Simulation summary

When ordered PdSi$_{0.25}$Ge$_{0.75}$ [Pm] is calculated with MS2 (remark: doubtful: it includes the strain energy of another functional's geometry), the formation energy referenced to the Pnma phases of PdSi and PdGe is 3.781 meV per atom. We ran r2SCAN on ordered PdSi$_{0.75}$Ge$_{0.25}$ [Pm] (remark: doubtful: it includes the strain energy of another functional's geometry) and found that its formation energy referenced to the Pnma phases of PdSi and PdGe is 5.119 meV per atom.